| Formula | Space group | Method | Electrical resistivity of a square nanowire 8 nm wide at 300 K [μΩ cm] |
|---|---|---|---|
| NiAs-type TiSb | - | PBEsol | 32.2 |
| Ac2Ni2I | R-3m | PBEsol | 70.7 |
| Ti$_4$SnC$_3$ (titanium tin carbide) | #166 | PBEsol | 32.8 |
| MgRh$_2$Sn intermetallic | #225 | PBEsol | 39.3 |
| ordered PtHg$_{0.5}$Zn$_{0.5}$ | #123 | PBEsol | 15.2 |
| ScNi$_2$GaAl$_4$ intermetallic | #139 | PBEsol | 20.1 |
| A15 SnZr$_3$ | - | PBEsol | 95.7 |
| NaTaB4 | P6/mmm | PBEsol | 32.8 |
| LiCoGe (lithium cobalt germanide) | #129 | PBEsol | 32.5 |
| ReBe$_4$Si (rhenium beryllium silicide) | #216 | PBEsol | 36.6 |
| YZnGa intermetallic | #186 | PBEsol | 40.3 |
| PdAg$_2$ intermetallic | #139 | PBEsol | 11.4 |
| Li$_3$Ca$_4$RhN$_4$ (lithium calcium rhodium nitride) | #65 | PBEsol | 5.3 |
| ZrReSi (zirconium rhenium silicide) | #189 | PBEsol | 36.8 |
| Ru$_3$Sc$_3$SiAs$_2$ | #189 | PBEsol | 9.1 |
| BaTlSn$_4$ intermetallic | #191 | PBEsol | 32.4 |
| LuYSb$_2$ (lutetium yttrium antimonide) | #166 | PBEsol | 75.5 |
| La$_2$AsI$_2$ | #164 | PBEsol | 48.4 |
| TiCoAl5 | P4/mmm | PBEsol | 23.2 |
| ZrGe (zirconium germanide) | #62 | PBEsol | 65.9 |
| PbThTe (lead thorium telluride) | #139 | PBEsol | 31.9 |
| Th2Sb2AsSe | P4mm | PBEsol | 25.5 |
| Au3Cd | I4/mmm | PBEsol | 14.7 |
| ThPaAl4 | F-43m | PBEsol | 58.3 |